Computed values

r²SCAN+U+rVV10 shifted to the HSE06 gap gives TiLiI<sub>4</sub> (P2/m) a refractive index at long wavelengths of 2.24, an electronic permittivity of 5.02, a refractive index at 589 nm of 2.43, a birefringence at long wavelengths of 0.188, a birefringence at 589 nm of 0.310 and an onset of direct absorption at 1 per μm of 2.52 eV. r2SCAN meta-GGA predicts that Al<sub>7</sub>AuBa<sub>2</sub> (P4mm) has an electrons per atom (filled shells, Ba 5p) of 5.9, a band centre from the Fermi level (filled shells, Ba 5p) of -13.29 eV, an electrons per atom (filled shells, Au 5d) of 9.6, a band centre from the Fermi level (filled shells, Au 5d) of -5.24 eV, an electrons per atom (filled shells, Al 3p) of 2.4 and a band centre from the Fermi level (filled shells, Al 3p) of -2.78 eV. HSE06 hybrid DFT predicts that SnCr<sub>2</sub>Ag<sub>2</sub>S<sub>6</sub> (C2/m) has a computed band gap of 2.43 eV. r2SCAN meta-GGA gives In<sub>7</sub>Pt<sub>4</sub>Ca<sub>3</sub> (C2/m) a mean Bader charge (Ca) of 1.43 e, a mean Bader charge (Pt) of -1.49 e and a mean Bader charge (In) of 0.24 e. r2SCAN meta-GGA gives ZnPt<sub>2</sub>Y<sub>2</sub> (Immm) (remark: metallic, and in good metals electrons carry most of the heat) an electronic thermal conductivity by Wiedemann Franz at 300 K of 27 W/(m K), a bulk over shear modulus of 2.93, a longitudinal sound speed of 4.10 km/s, a transverse sound speed of 1.99 km/s, a mean sound speed of 2.23 km/s, a Debye temperature of 243 K and a minimum lattice thermal conductivity of 0.60 W/(m K). r²SCAN+rVV10 gives PtLa<sub>4</sub>N<sub>2</sub>Te<sub>2</sub> (C2/m) a gap slope with pressure of 0.6 meV/GPa, a computed gap slope with log volume of -0.03 eV, a computed least direct gap slope with log volume of -0.04 eV and a hydrostatic bulk modulus of 59.0 GPa. r2SCAN meta-GGA predicts that Mg8Rh2Au (C2/m) has a states at the Fermi level of 0.33 per eV per atom. r2SCAN meta-GGA gives Ag<sub>5</sub>YLa<sub>4</sub> (P4/mmm) a permittivity at 633 nm (ε1) of -3.7 and a permittivity at 633 nm (ε2) of 10. r²SCAN+rVV10 shifted to the HSE06 gap gives AlCuSrTe<sub>3</sub> (P2<sub>1</sub>/m) a refractive index at long wavelengths of 3.03, an electronic permittivity of 9.16, a refractive index at 589 nm of 3.42, a birefringence at long wavelengths of 0.246, a birefringence at 589 nm of 0.532 and an onset of direct absorption at 1 per μm of 0.98 eV. r2SCAN meta-GGA gives Zn<sub>7</sub>Au<sub>4</sub>Mn (P-1) a volume of 15.3 Å³ per atom. r²SCAN+rVV10 gives La<sub>6</sub>SeBr<sub>8</sub> (R-3) a volume of 31.6 Å³ per atom. r²SCAN+rVV10 predicts that Ca<sub>3</sub>SrBa<sub>2</sub>Te<sub>6</sub> (C2/m) has a nearest neighbours (Ca–Te) of 3.19 Å, a nearest neighbours (Sr–Te) of 3.37 Å and a nearest neighbours (Ba–Te) of 3.41 Å. r2SCAN meta-GGA predicts that ZnPtPdZr (F-43m) has a mean Bader charge (Zr) of 1.83 e, a mean Bader charge (Pd) of -0.77 e, a mean Bader charge (Pt) of -1.41 e and a mean Bader charge (Zn) of 0.34 e. r²SCAN+rVV10 gives KRbTeSe<sub>4</sub> (Cm) an electron mass (at 20° from [101]) of 0.18 m_e, an electron mass (at 21° from [10−1]) of 2.3 m_e and an electron mass (along b) of 3.5 m_e. r²SCAN+rVV10 gives SnCs<sub>2</sub>As (Pbcm) a band centre from the Fermi level (filled shells, As 4s) of -10.64 eV, an electrons per atom (filled shells, As 4p) of 4.2 and a band centre from the Fermi level (filled shells, As 4p) of -2.40 eV. r2SCAN meta-GGA predicts that Ag<sub>2</sub>Ge<sub>2</sub>Sm (I4/mmm, no. 139) has a resistivity times mean free path along worst axis of 24.6 ×10⁻¹⁶ Ω m². r²SCAN+rVV10 predicts that BiSc<sub>4</sub>SbTe<sub>2</sub> (P2/m) has an electrons per atom (filled shells, Sb 5s) of 1.6, a band centre from the Fermi level (filled shells, Sb 5s) of -10.13 eV, an electrons per atom (filled shells, Sb 5p) of 4.0, a band centre from the Fermi level (filled shells, Sb 5p) of -3.21 eV, an electrons per atom (filled shells, Te 5s) of 1.7 and a band centre from the Fermi level (filled shells, Te 5s) of -12.77 eV. r2SCAN meta-GGA gives ordered Mg<sub>0.5</sub>Zn<sub>0.5</sub>Zr<sub>3</sub> (P4/mmm) an elastic constant (C11) of 130 GPa, an elastic constant (C12) of 66.7 GPa, an elastic constant (C13) of 65.0 GPa, an elastic constant (C33) of 133 GPa, an elastic constant (C44) of 55.1 GPa and an elastic constant (C66) of 54.5 GPa. r²SCAN+rVV10 gives AgPd4Te8 (F-43m) a plasma frequency of 2.89 eV, a rms Fermi velocity of 4.03 ×10⁵ m/s and a resistivity times mean free path of 24.6 ×10⁻¹⁶ Ω m². r2SCAN meta-GGA predicts that ordered ScIn<sub>0.5</sub>Al<sub>0.5</sub> (P4/mmm) has a permittivity at 633 nm (ε1) of 1.4 and a permittivity at 633 nm (ε2) of 17. r²SCAN+rVV10 predicts that NaSn(C<sub>2</sub>O<sub>4</sub>)F·H<sub>2</sub>O (P-1) has a gap slope with pressure of -14.8 meV/GPa, a computed gap slope with log volume of 0.27 eV, a computed least direct gap slope with log volume of 1.56 eV and a hydrostatic bulk modulus of 18.3 GPa. r2SCAN meta-GGA predicts that Sn<sub>3</sub>AlAg<sub>4</sub>Sr<sub>2</sub> (P-4m2) has a colour CIELAB (L*) of 77, a colour CIELAB (a*) of 10, a colour CIELAB (b*) of 12 and a colour CIELAB (C*) of 15. r²SCAN+rVV10 gives Bi<sub>2</sub>InZr<sub>2</sub> (P4/mbm) an interband ε2 (3 eV) of 20 and an interband ε2 (5 eV) of 10. r2SCAN meta-GGA predicts that Sr2Pd4Sn3Bi (P-4m2) has an absorption of a small sphere in water (400 to 700 nm) of 34 μm²/μm³ and an absorption of a small sphere in water (700 to 1350 nm) of 4.3 μm²/μm³.